DFT results

A Ga atom (bonded to 4 O; 3.80 Å from the defect) at an O vacancy holding one H (charge +1; as H on metal; the missing O was bonded to 1 In, 1 Ga and 1 Zn; nearest metals In at 2.1 Å, Zn at 2.4 Å, Ga at 3.3 Å, In at 3.5 Å and Zn at 3.7 Å) in amorphous InGaZnO4 with a low mass density of 5.24 g cm⁻³ was studied in LAK on r²SCAN geometries (remark: such values missed their lab check; a learned potential made the glass; includes a lasting rearrangement of the glass; the sign means little, as η is near 1), where its C_Q (e²qQ/h) of ⁷¹Ga equals -13.0 MHz.
Zn on Sc's site in Al3Sc in Pm-3m was studied in LAK + defect scattering theory (remark: not checked against measurements), where its dilute-limit defect resistivity per at.% equals 18.2 μΩ cm per at.%.
Within HISS, the vacancy-P pair (VSi–PC) in 4H-silicon carbide (C on h and Si on k, m = 1 μB at charge -2, m = 0 μB at charge -3, q = -3 in a metastable configuration) (remark: the same atoms are lower as another defect; such values missed their lab check) is found to have a ΔE_rel at q = -2, initial geometry q = -3 of 0.41 eV, a Huang-Rhys parameter for charge state -2, from the relaxed geometry of charge state -3 of 5.7, an effective vibrational quantum ħΩ at charge -2 along the generalized coordinate Q between charge states -2 and -3 of 65 meV, a ΔE_rel at q = -3, initial geometry q = -2 of 0.41 eV, a Huang-Rhys parameter for charge state -3, from the relaxed geometry of charge state -2 of 5.6 and an effective vibrational quantum ħΩ at charge -3 along the generalized coordinate Q between charge states -2 and -3 of 67 meV.
Within PBE0-D3(BJ)//ωB97X-D3(BJ), gaseous PtI3 (name: platinum triiodide) (remark: not checked against measurements; probably a little low, as the bonds to iodine come out too short) is found to have an EA_vert of 3.50 eV.
An In atom (bonded to 5 O; 3.44 Å from the defect) at interstitial H (charge -1; as H on metal; nearest metals In at 1.7 Å, Zn at 2.3 Å, Ga at 3.0 Å, In at 3.4 Å and In at 3.4 Å) in amorphous In-Ga-Zn-O (In:Ga:Zn = 2:1:1) was studied in DFT-r2SCAN (remark: such values missed their lab check, which had only other elements; a learned potential made the glass; usually not the lowest form at this charge), where its ¹¹⁵In C_Q equals 183 MHz and its EFG asymmetry parameter η equals 0.20.
Within r²SCAN-D4//PBE0-D3(BJ), the gas-phase reaction Zn(OMe)2 + H2S → Zn(OMe)(SH) + MeOH (remark: not checked against measurements; the reactants first form a complex; the barrier from the reactants' complex may be much higher) is found to have an enthalpy of activation at 298 K (one step, relative to separated reactants) of -33.9 kJ mol⁻¹.
TiO2 in the rutile structure with Sc on 2 of the Ti sites and F on 2 of the O sites in 8 formula units (minimum-energy configuration among those examined, no residual stress, sp. gr. P1, rutile parent-cell axes (a ≤ b)) was studied in DFT (LDA) (remark: not checked against measurements), where its unit-cell edge length a equals 4.599 angstrom, its cell length b equals 4.602 angstrom, its length of lattice vector c equals 2.995 angstrom, its V per formula unit equals 31.69 Å^3 and its maximum lattice angle deviation from 90° equals 0.3 degrees.
Within r²SCAN+rVV10, the reaction SiCl2(g) + Cl* → SiCl3* (insertion in a surface bond) at a surface Ge atom next to Ge on Cl-covered Si(001)-2×1 (2.36 nm² cell) is found to have a new Si-Ge bond length in the product of 2.39 angstrom and a new Si-Cl bond length in the product of 2.04 angstrom.
A surface O atom (bonded to H and Ta, and to Al of the adsorbate; 2.2 Å below the adsorbate-free surface's top heavy atom) beside the adsorbed product of the step O-H* + AlMe3 → O-AlMe2* + CH4 on a-Ta2O5 functionalized with OH at 4.7 groups/nm² (coverage 0.79 × 10¹⁴ cm⁻²) was studied in r²SCAN on r²SCAN+rVV10 geometries (remark: one small patch, and a learned potential made the glass; the surface is metastable, as it has a lower form; the product may have lower forms), where its ground-state Bader charge of O equals -1.41 e and its QTAIM charge of O in the presence of the core hole, including the hole's charge equals -0.85 e.
the gas-phase reaction e + MoH → H⁺ + Mo + 2e was studied in ωB97M-V//ωB97X-D3(BJ) (remark: not checked against measurements), where its thermochemical threshold Eth(0 K) equals 15.82 eV.
Within DFT-r2SCAN, an O atom (bonded to 2 In and 1 Zn; 1.93 Å from the defect) at interstitial H (charge -1; as a hydroxyl; nearest metals In at 2.6 Å, In at 2.7 Å, In at 2.7 Å, Zn at 2.8 Å and Ga at 2.9 Å) in amorphous In-Ga-Zn oxide (In:Ga:Zn = 5:1:6) (remark: not checked against measurements; a learned potential made the glass; metals trap two of the electrons, and in HSE06 such forms are almost never as stable as charge +1; includes a lasting rearrangement of the glass; without the cell's charged background, about 0.2 eV higher per unit of positive charge; with the core hole its sign may differ) is found to have an O 1s binding energy shift without final-state effects, relative to the O average in the defect-free film of 0.00 eV and a change in the atom's initial-state O 1s binding energy on introducing the defect of 0.35 eV.
perovskite-type SrTiO3 in which zinc replaces 1 of the titanium atoms and lanthanum replaces 2 of the strontium atoms in 8 formula units (lowest-energy configuration found, zero stress, space group P1, pseudocubic axes with a ≤ b ≤ c) was studied in PBEsol on r²SCAN+rVV10 geometries (remark: this method missed its lab check), where its optical dielectric constant ε_opt (E ∥ a) equals 5.90, its electronic dielectric constant ε∞ along b equals 5.97 and its optical permittivity ε∞ along c equals 5.93.
The O-Si pair (O(i)–Si(Hf)) in monoclinic hafnia in P21/c (charge +1, spin 1/2, about C1 symmetry, nucleus: Si with 6 O at 1.72 to 1.88 Å, part of the defect, 1.83 Å from the atom with the most spin) was studied in r²SCAN on HSE06 geometries, where its local spin population from Voronoi analysis equals -0.008 electrons.
Al/V-substituted TiO2 with the α-PbO2 crystal structure (1 Ti-site Al and 1 Ti-site V per 8 f.u.) (stress-free C2 structure, lowest-energy arrangement identified) was studied in r²SCAN+rVV10 (remark: not checked against measurements; the α-PbO2-type cell's phonons weren't tested), where its shortest crystallographic axis length equals 4.499 angstrom, its median cell edge length equals 4.843 angstrom, its lattice constant along the longest crystallographic axis equals 5.465 angstrom, its V per formula unit equals 29.77 Å^3 and its largest displacement magnitude u_max from ideal positions equals 0.15 angstrom.
the reactant complex of the gas-phase ligand exchange Ir(C2H4)2Cp + Al(CH3)3 → Ir(C2H4)2(CH3) + Al(CH3)2Cp (spin-zero state) was studied in ωB97X-D3(BJ), where its Al–C separation for the bond created by the reaction equals 3.02 angstrom and its Mayer bond order (MBO) of the Al–C bond created during the reaction equals 0.03.
the reaction Mo((CH3)3CN)2Cl2* + SiH3* → Mo((CH3)3CN)2Cl* + SiH3Cl* on Mo(110) was studied in optB88-vdW//rev-vdW-DF2 (remark: the same calculation in rev-vdW-DF2 missed its lab check; only an estimate, as no saddle converged; the top lies below the separated reactants or products), where its activation energy relative to the separately adsorbed reactants equals 0.89 eV.
the gas-phase reaction Sc(N(CH3)2)3 → ScH(N(CH3)2)2 + CH3NCH2 was studied in ωB97M-V//PBE0-D3(BJ) (remark: not checked against measurements), where its ΔH_rxn at 298 K equals 188.6 kJ mol⁻¹.
The reaction Co(PF3)3* → Co(PF3)3(g) at the added Co atom (originally bonded to 3 Co) on Co(0001) with one atom added on the surface (surface unit cell of 1.31 nm²) was studied in rev-vdW-DF2//r²SCAN+rVV10 (remark: not checked against measurements; a state may be metastable), where its E_des(etch product) equals 3.52 eV.
the second transition state in the aqueous cleavage of the Si-O bond of Si(C3H7)(OH)2-OSiH3 (a cluster model of a low-k film or a silane's monolayer) by HF (3 further explicit waters, etchant at 1 mol/L, associative path; at this point: H transfer) was studied in B3LYP-D4/C-PCM, where its Si-O bond distance (bond to the leaving group) equals 1.883 angstrom and its magnitude of the imaginary frequency ν‡ equals 538 cm^-1.
Sc-substituted wurtzite GaN (29.2% cation-site substitution) (0 GPa, Ga34Sc14N48 quasirandom supercell, single configuration, one polar domain) was studied in DFT (LDA) (remark: the same calculation in r2SCAN+rVV10 missed its lab check), where its piezo coefficient d33 equals 10.8 pm/V, its piezo coefficient d31 equals -4.4 pm/V, its piezo coefficient d15 equals -3.7 pm/V and its effective piezoelectric coefficient d33,f of a clamped film along c equals 6.40 pm/V.
Within ωB97M-V//ωB97X-D3(BJ), the gas-phase dissociative electron attachment e⁻ + Si(OEt)4 → Si(OEt)3⁻ + OEt (remark: not checked against measurements; a structure keeps a stray imaginary mode) is found to have a thermochemical threshold Eth(0 K) of 3.77 eV.
The reaction Ru(chd)(CO)3 → Ru(chd)(CO)2* + CO (Ru(chd)(CO)3 = tricarbonyl(1,3-cyclohexadiene)ruthenium) at a full inhibitor layer of acetic acid (bound by AcOH + OH* → C2H3O2* + H2O; 0.7 per nm²) on amorphous SiO2 with a methylated surface, used as a model of SiOCH, having 2.8 Si-CH3 and 1.4 OH per square nanometer (1.45 nm² surface unit cell) was studied in rev-vdW-DF2//r²SCAN+rVV10 (remark: not checked against measurements; an unconfirmed saddle; one patch of a glass that a learned potential made; the slab may have a lower form), where its TS energy relative to separated reactants equals 1.02 eV, its activation energy from the adsorbed state equals 1.52 eV and its shift of the transition-state energy by the inhibitor, inhibited less uninhibited surface, each at its best site equals 0.07 eV.
Within rev-vdW-DF2, Cu(vtms) adsorbed on Al-terminated θ-CuAl2(001) (vtms: vinyltrimethylsilane, SiC5H12) is found to have a shortest copper-copper bond from adsorbate to surface of 2.37 angstrom, a closest Cu(ads)–Al(surf) contact of 2.52 angstrom, a largest Cu-C bond length inside the adsorbate of 2.08 angstrom, a d(C–C) in the adsorbate of 1.41 angstrom and a largest C-Si bond length inside the adsorbate of 1.89 angstrom.
Within a collision-limit estimate on r²SCAN-D4//PBE0-D3(BJ), the gas-phase reaction HfCl2(NMe2)2 → HfCl(NMe2)2 + Cl (remark: not checked against measurements) is found to have a common logarithm of an upper bound on the high-pressure-limit rate constant in s⁻¹ at 200 °C of -41.3, a common logarithm of an upper bound on the high-pressure-limit rate constant in s⁻¹ at 300 °C of -31.2 and a common logarithm of an upper bound on the high-pressure-limit rate constant in s⁻¹ at 400 °C of -24.1.
gaseous MnBr (name: manganese monobromide) was studied in B2GP-PLYP-D3(BJ)//ωB97X-D3(BJ) (remark: not checked against measurements), where its VIE equals 7.85 eV, its AIE equals 7.74 eV, its EA_vert equals 1.32 eV, its adiabatic electron affinity equals 1.44 eV and its anion VDE equals 1.54 eV.
Within PBE0-D3(BJ), the gas-phase reaction HfCl4(NMe3) → HfCl4 + NMe3 is found to have a Hf-N bond length to the leaving ligand in the reactant of 2.473 angstrom, a summed Wiberg-Mayer bond order to the departing ligand of 0.30, a relaxed force constant of the breaking bond of 70 N/m, a Bader charge of the leaving ligand in the reactant of 0.07 e and a ΔE_elec for dissociation into unrelaxed fragments of 154 kJ mol⁻¹.
an O vacancy holding one H in amorphous In-Ga-Zn oxide (In:Ga:Zn = 2:3:1) (24 sampled sites that can trap electrons, Fermi level at the conduction band minimum) was studied in DFT-HSE06 (remark: a learned potential made the glass; not checked against measurements), where its proportion of sites with equilibrium charge state +1 equals 100 %.
Within r²SCAN + a Boltzmann size-effect model, HfRh3 in Pm-3m (no grain boundaries, completely diffuse surface scattering, orientation average) (remark: not checked against measurements; its bulk resistivity comes from a calculation that missed its lab check) is found to have an electrical resistivity as a 5 nm thin film at 295 K of 18.9 μΩ cm, an electrical resistivity as a 10 nm thin film at 295 K of 15.1 μΩ cm, an electrical resistivity as a 20 nm thin film at 295 K of 13.0 μΩ cm and an electrical resistivity as a 50 nm thin film at 295 K of 11.8 μΩ cm.
Within ωB97M-V//ωB97X-D3(BJ), the gas-phase ion-pair formation e⁻ + SiOClBr → SiOBr⁺ + Cl⁻ + e⁻ (remark: not checked against measurements) is found to have a thermochemical threshold Eth(0 K) of 9.74 eV.
Within ωB97M-V//ωB97X-D3(BJ), gaseous MoO2 is found to have a lowest-energy spin multiplicity of 3.
Ruddlesden-Popper Sr3Ti2O7 with 2 La for Sr and 2 Sc for Ti in 2 formula units (lowest arrangement found, stress-free, space group P-1, the ideal Ruddlesden-Popper cell's axes a ≤ b, single domain at 0 K and fixed strain) was studied in DFT (LDA) (remark: the same calculation in r2SCAN+rVV10 missed its lab check), where its smallest principal static dielectric constant εs,min equals 26.9, its second-largest principal static dielectric constant equals 30.9 and its largest principal static dielectric constant equals 40.3.
An In atom (with a share of the trapped electrons; neighbours O at 2.08, 2.13 and 2.26 Å; nearest metal Ga at 2.59 Å; 3.59 Å from the defect) at interstitial H (charge -1; as a hydroxyl; nearest metals In at 2.6 Å, In at 2.7 Å, Ga at 2.9 Å, Ga at 3.0 Å and Ga at 3.2 Å) in indium gallium oxide (amorphous, 1 In per 2 Ga) was studied in DFT-r2SCAN (remark: such values missed their lab check, which had only other elements; a learned potential made the glass; metals trap two of the electrons, and in HSE06 such forms are almost never as stable as charge +1; includes a lasting rearrangement of the glass), where its ¹¹⁵In C_Q equals -424 MHz and its EFG asymmetry parameter η equals 0.39.